Calculated properties

otherwise H-terminated Si(110), band of the Ge-H stretch of GeH bonded to Ge and two Si (one mode per cell) at the reacting site after the step Si2H6(g) → Si2H5* + H* (at two bonded surface atoms (bare Ge and bare Ge)), 1.3 nm² surface cell by r2SCAN+rVV10 (remark: the product may have lower forms) => harmonic vibrational wavenumber ν̃ 2054 cm⁻¹, anharmonic vibrational frequency in the Morse approximation 1972 cm⁻¹, ω<sub>harm</sub> (D in place of H) 1462 cm⁻¹
amorphous SiO<sub>2</sub> surface with 4.1 OH groups per nm², band of the bend of OH bonded to Si (mixed with the Si-O stretch of OH bonded to Si; motion of the slab's own bonds; the 4th highest in wavenumber of 4 such; 3 modes per cell), 1.5 nm² surface cell by r2SCAN+rVV10 (remark: such values missed their lab check in r2SCAN+rVV10; one small patch, and a learned potential made the glass; less sure, as it couples to atoms that were held) => intensity-weighted mean harmonic frequency 857 cm⁻¹